Simulation summary

[r²SCAN + SOC] Ag₂CdSnSe₂S₂ in No. 42, hole-type charge carriers (remark: The undoped crystal's own electrons and holes change the coefficient by 10 μV/K or more up to 10¹⁹ per cm³ at 600 K and up to 10²⁰ at 900 K, and the second set's often at heavier doping and lower temperature too. Those values, of which some even have their sign reversed, hang on the gap, and on giving electrons and holes the same relaxation time. r2SCAN usually makes a gap too narrow. HSE06 gives these bands a gap of 0.91 eV): maximum power factor per unit relaxation time (PF/τ) for Seebeck magnitudes ≥ 100 μV/K at 300 K = 12 ×10¹⁰ W/(m K² s)
[r²SCAN + SOC] Sc₃IrC₄ in No. 71, hole-type charge carriers (remark: The undoped crystal's own electrons and holes change the coefficient by 10 μV/K or more up to 10²¹ per cm³ at 300 K, up to 10²¹ at 600 K and up to 10²¹ at 900 K, and the second set's often at heavier doping and lower temperature too. Those values hang on the overlap, and on giving electrons and holes the same relaxation time. r2SCAN can close a real gap): (PF/τ)_max (300 K) = 1.4 ×10¹⁰ W/(m K² s), (PF/τ)_max (600 K) = 5.4 ×10¹⁰ W/(m K² s), (PF/τ)_max (900 K) = 9.7 ×10¹⁰ W/(m K² s)
[r²SCAN + SOC] Ba₂TiSe₄ in No. 11, conduction electrons: (PF/τ)_max (300 K) = 7.3 ×10¹⁰ W/(m K² s), (PF/τ)_max (600 K) = 11 ×10¹⁰ W/(m K² s), (PF/τ)_max (900 K) = 13 ×10¹⁰ W/(m K² s)
[HSE06 + SOC] kermesite (antimony oxysulfide), conduction electrons: (PF/τ)_max (300 K) = 11 ×10¹⁰ W/(m K² s), (PF/τ)_max (600 K) = 23 ×10¹⁰ W/(m K² s), (PF/τ)_max (900 K) = 32 ×10¹⁰ W/(m K² s)
[HSE06 + SOC] TiP₂S₆ in No. 43, hole-type charge carriers: (PF/τ)_max (300 K) = 14 ×10¹⁰ W/(m K² s), (PF/τ)_max (600 K) = 20 ×10¹⁰ W/(m K² s), (PF/τ)_max (900 K) = 22 ×10¹⁰ W/(m K² s)
[r²SCAN + SOC] In4GeSb2Te in I-42m, electrons (remark: The undoped crystal's own electrons and holes change the coefficient by 10 μV/K or more up to 10¹⁸ per cm³ at 600 K and up to 10¹⁹ at 900 K, and the second set's often at heavier doping and lower temperature too. Those values hang on the gap, and on giving electrons and holes the same relaxation time. r2SCAN usually makes a gap too narrow. HSE06 gives these bands a gap of 0.22 eV): (PF/τ)_max (300 K) = 0.51 ×10¹⁰ W/(m K² s), (PF/τ)_max (600 K) = 3.5 ×10¹⁰ W/(m K² s), (PF/τ)_max (900 K) = 11 ×10¹⁰ W/(m K² s)
[r²SCAN + SOC] Ba₄SbPO in No. 107, conduction electrons (remark: The undoped crystal's own electrons and holes change the coefficient by 10 μV/K or more up to 10¹⁸ per cm³ at 900 K, and the second set's often at heavier doping and lower temperature too. Those values hang on the gap, and on giving electrons and holes the same relaxation time. r2SCAN usually makes a gap too narrow. HSE06 gives these bands a gap of 1.07 eV): maximum power factor per unit relaxation time (PF/τ) for Seebeck magnitudes ≥ 100 μV/K at 600 K = 6.9 ×10¹⁰ W/(m K² s), maximum power factor per unit relaxation time (PF/τ) for Seebeck magnitudes ≥ 100 μV/K at 900 K = 12 ×10¹⁰ W/(m K² s)
[r²SCAN + SOC] Li₂BaMg₂Si₂ in No. 166, conduction electrons (remark: The undoped crystal's own electrons and holes change the coefficient by 10 μV/K or more up to 10²⁰ per cm³ at 300 K, up to 10²⁰ at 600 K and up to 10²⁰ at 900 K, and the second set's often at heavier doping and lower temperature too. Those values hang on the overlap, and on giving electrons and holes the same relaxation time. r2SCAN can close a real gap. HSE06 gives these bands no gap): (PF/τ)_max (300 K) = 7.2 ×10¹⁰ W/(m K² s), (PF/τ)_max (600 K) = 20 ×10¹⁰ W/(m K² s), (PF/τ)_max (900 K) = 36 ×10¹⁰ W/(m K² s)
[r²SCAN + SOC] ordered CdSe₀.₅S₀.₅ in No. 122, conduction electrons: (PF/τ)_max (300 K) = 1.4 ×10¹⁰ W/(m K² s), (PF/τ)_max (600 K) = 3.8 ×10¹⁰ W/(m K² s), (PF/τ)_max (900 K) = 6.9 ×10¹⁰ W/(m K² s)
[HSE06 + SOC] Sn₂OF₅ in No. 12, hole-type charge carriers: (PF/τ)_max (300 K) = 19 ×10¹⁰ W/(m K² s), (PF/τ)_max (600 K) = 28 ×10¹⁰ W/(m K² s), (PF/τ)_max (900 K) = 30 ×10¹⁰ W/(m K² s)
[r²SCAN + SOC] Au3NbTe2Se2 in Cmm2, holes (remark: The undoped crystal's own electrons and holes change the coefficient by 10 μV/K or more up to 10¹⁸ per cm³ at 900 K, and the second set's often at heavier doping and lower temperature too. Those values hang on the gap, and on giving electrons and holes the same relaxation time. r2SCAN usually makes a gap too narrow. HSE06 gives these bands a gap of 1.46 eV): (PF/τ)_max (300 K) = 7.9 ×10¹⁰ W/(m K² s), (PF/τ)_max (600 K) = 26 ×10¹⁰ W/(m K² s), (PF/τ)_max (900 K) = 45 ×10¹⁰ W/(m K² s)
[HSE06 + SOC] Li2Nb4O11 in C2/m, holes (remark: The holes are so heavy that they may hop rather than move in bands, which the calculation assumes): (PF/τ)_max (300 K) = 14 ×10¹⁰ W/(m K² s), (PF/τ)_max (600 K) = 16 ×10¹⁰ W/(m K² s), (PF/τ)_max (900 K) = 16 ×10¹⁰ W/(m K² s)